Computed values

compound & symmetry & case & functional & remark & result & observed \\
\hline
Fe$_2$Ni & P$\bar{3}$m1 & - & DFT-PBE & - & net magnetic moment μ 1.9 μB/atom & - \\
GdBi$_2$O$_4$I & P4/mmm & $\mathrm{La_{Gd}}$ center, site fraction 1/4 & DFT-PBEsol & - & lattice parameter a 3.936 angstrom; c 9.521 angstrom; mean dopant–neighbour distance over the 8 closest atoms 2.476 angstrom; ΔV$_{atom}$/V$_{atom}$ 1.098 % & - \\
In$_2$AlP$_2$As & P$\bar{3}$m1 & - & optB88-vdW & - & N(E) within ~0.4 eV of E$_F$ 0.392 states/eV per atom & - \\
ordered AlP$_{0.4}$As$_{0.6}$ & Cm & $\mathrm{Sn_{As}}$ center (site 3 of 3), site fraction 1/9 & PET-MAD-S 1.6+D3(BJ) (machine-learned potential) & - & substitutional energy 3.0 eV & - \\
LiNbO3-type LiTaO$_3$ & - & (11$\bar{2}$0) face, 10.4 Å thick layer & DFT-PBE & - & electron affinity 3.2 eV & - \\
TaNbO$_5$ & Pm & neutral $\mathrm{V_{Ta}}$ center, 28-atom supercell, referenced to the pure elements & DFT-PBEsol & - & ΔE$_f$ 17.4 eV & - \\
AgPbSn & Fmmm & - & MACE-MPA-0 (machine-learned potential) & without LO-TO splitting & top zone-centre optical mode 126 1/cm & - \\
chalcopyrite CuAlS2 & I-42d & - & DFT-PBE & - & formation energy -0.8 eV atom⁻¹ & - \\
ordered Bi$_2$Se$_{0.5}$S$_{2.5}$ & Pm & free-standing 2D crystal, layer count 1 & PET-OMAD-S+D3(BJ) (machine-learned potential) & - & energy of cleavage 0.6 J/m2 & - \\
GeSiCSn & R3m & $\mathrm{N_{C}}$ center, site fraction 1/7 & DFT-PBEsol & - & N(E) within ~0.4 eV of E$_F$ 0.126 states/eV per atom & - \\
TiAs & P6$_3$/mmc & (11$\bar{2}$0) face, 7.3 Å thick layer & DFT-PBE & - & surface energy 1.3 J/m2 & - \\
ScAlN2 & R-3m & Zr substituting for Sc, under +2% of biaxial strain in the (0001) plane ({111} on the underlying cubic axes), 1 in 8 & DFT-PBEsol & doubtful: it includes the strain energy of another functional's geometry & substitutional energy 0.2 eV & - \\
ordered W$_{0.5}$Mo$_{0.5}$S$_2$ & P$\bar{6}$m2 & neutral $\mathrm{V_{S}}$ center (next to 3 Mo), 24 atoms per supercell & PBE+D3(BJ) & - & average nearest-neighbor outward relaxation at the defect site -0.026 angstrom; largest displacement magnitude among host-lattice atoms 0.038 angstrom & - \\
PtAgCu$_3$ & R3m & (11$\bar{2}$0) face, 4.1 Å thick layer & DFT-PBE & - & N(E) within ~0.2 eV of E$_F$ 0.651 states/eV per atom & - \\
Sc$_2$F$_3$Br$_3$ & - & $\mathrm{Se_{Br}}$ center in a sheet, site fraction 1/12 & WC & - & calculated largest E$_g$ near the Fermi energy 2.026 eV; calculated energy of the lowest unoccupied state relative to the highest occupied state 0.544 eV & - \\
PdPtGe$_2$ & Pmc2$_1$ & - & DFT-PBEsol & - & lattice parameter a 3.647 angstrom; unit-cell edge length b 6.135 angstrom; c 5.726 angstrom; density 11.58 g/cm3; mean nearest-neighbour distance 2.485 angstrom; average distance from Ge to its 6 nearest neighbors 2.573 angstrom & - \\
Bi3Ni3S8 & R-3m & - & DFT-PBE & - & N(E) within ~0.4 eV of E$_F$ 0.742 states/eV per atom & - \\
FeSe & - & thin film exposing the (10$\bar{1}$0) face, t ≈ 10 Å, outermost Se atoms replaced with S & DFT (LDA) & - & net magnetic moment μ 1.1 μB/atom & - \\
orthorhombic InS & - & (010) face, 10.7 Å thick layer & DFT-PBEsol & - & surface energy 0.8 J/m2 & - \\
BaSr2PbO & P4/mmm & - & MACE-MPA-0 (machine-learned potential) & - & bulk modulus B$_0$ 41 GPa & - \\
ScCu$_2$AlO$_4$ & P$\bar{3}$m1 & (11$\bar{2}$0) face, 7.5 Å thick layer & AM05 & - & calculated direct gap E$_g$,dir 1.915 eV & - \\
ordered KCuCl$_{1.5}$Br$_{1.5}$ & Cm & - & DFT-PBEsol & - & average volume per atom 25 Å3/atom & - \\
ordered Sn$_{0.375}$Si$_{0.125}$Ge$_{0.5}$ & P$\bar{4}$3m & $\mathrm{Al_{Sn}}$ center, site fraction 1/12 & DFT (LDA) & doubtful & N(E) within ~0.4 eV of E$_F$ 0.136 states/eV per atom & - \\
Ta$_2$O$_5$ & Cmmm & (010) face, 19.7 Å thick layer & DFT-PBE & - & electron affinity 4.7 eV & Ta2O5 (phase not stated): electron affinity = 3.3 eV \\
K2S & Fm-3m & (111) surface, 4.3 Å film & DFT-PBE & - & ionization potential (IP) 3.1 eV & - \\
full-Heusler Co$_2$MnSi & - & (110) face, 5.9 Å thick layer & DFT-PBEsol & - & mean nearest-neighbour distance 2.350 angstrom; slab thickness between the outermost nuclei 4.141 angstrom; minimum interatomic distance 2.279 angstrom & - \\
ordered Sn$_{0.5}$Ge$_{0.5}$O$_2$ & P$\bar{4}$2$_1$m & $\mathrm{In_{Sn}}$ center, site fraction 1/4 & SevenNet-l3i5+D3(BJ) (machine-learned potential) & - & substitutional energy 2.0 eV & - \\
ordered Mo$_{0.25}$W$_{0.75}$S$_2$ & - & free-standing 2D crystal & DFT-PBE & - & electron affinity 3.9 eV & - \\
ordered Hf$_{0.5}$Zr$_{0.5}$O$_2$ & P2$_1$ & - & WC & doubtful: it includes the strain energy of another functional's geometry & formation energy -3.7 eV atom⁻¹ & - \\
In2TeSe & P63mc & Sn substituting for In (next to 1 In and 3 Se), 1 in 16 & rev-vdW-DF2 & doubtful: the moment doesn't fit the electron count, so bands are partly filled on this k-mesh & net spin magnetic moment per cell 0.556 μ_B; maximum local spin moment 0.079 μ_B & - \\
InGaZnO$_4$ & R3m & (11$\bar{2}$0) face, 6.7 Å thick layer & r2SCAN+rVV10 & - & electron affinity 4.4 eV & - \\
InGa4P5 & R3m & (11-20) surface, 5.9 Å film & LAK & - & ionization potential (IP) 5.7 eV & - \\